Computed values

1. Ta (Im-3m), random distribution of Ar on the Ta sublattice, c = 6.0/100 per lattice site: PBEsol (remark: many defects may have changed form on relaxing) typical distance from Ar to the nearest Ar 3.34 Å, typical distance from Ar to the nearest Ta 2.59 Å, typical distance from Ta to the nearest Ta 2.77 Å